DFT results

formula, symmetry, theory, average Na-site bond length (first coordination sphere) [Å]
NaH3NBr, #4, GGA-PBEsol, 2.374